| Formula | Space group | Case | Functional | Remark | Result |
|---|---|---|---|---|---|
| (110)-oriented CsCl-type LaAg surface | - | 15.9 Å film | MS0 | - | electronic density of states near the Fermi level (within about 0.2 eV) 0.892 states/eV per atom |
| (010)-oriented monoclinic BaZnP surface | C2/m | 12.5 Å film | PET-MAD-S 1.6 (machine-learned potential) | - | surface energy per unit area 0.74 J m⁻² |
| rhombohedral Nb3AuN | R-3m | - | r2SCAN+SOC | - | electronic density of states near the Fermi level (within about 0.4 eV) 0.709 states/eV per atom |
| cubic MgSc3S | Pm-3m | Se_S defect, 25% Se | DFT (PBEsol) | - | electronic density of states near the Fermi level (within about 0.4 eV) 0.899 states/eV per atom |
| Hf4ZrN4 | I4/m | Na substituting for Hf, 1 in 16 | HSE06 hybrid DFT | doubtful: it includes the strain energy of another functional's geometry | substitution energy E_sub 2.39 eV |
| Pb4STe3 | P4/mmm | - | r2SCAN meta-GGA | - | volume 33.0 Å^3/atom |
| (100)-oriented orthorhombic BaInP surface | Pnma | 7.6 Å film | DFT (PBEsol) | doubtful | electronic density of states near the Fermi level (within about 0.2 eV) 0.349 states/eV per atom |
| monoclinic BaSb2P | C2/m | K_Ba defect, 1 in 8 | WC | doubtful: it includes the strain energy of another functional's geometry | substitution energy E_sub 1.73 eV |